According to r²SCAN+rVV10, initially clean Pt(111) after adsorption of 7.5 Br atoms per nm² (periodic surface cell, 0.80 nm² in area) (remark: a rebuilt layer, which a real surface needn't reach; from a provisional projection; r2SCAN+rVV10's magnetism here may be an artefact) has a mean Br-Pt ICOHP for added bromine bonded to 2 Pt of -2.29 eV and an average covalent bond order ICOBI between Br and Pt for newly added Br bonded to 2 Pt of 0.38.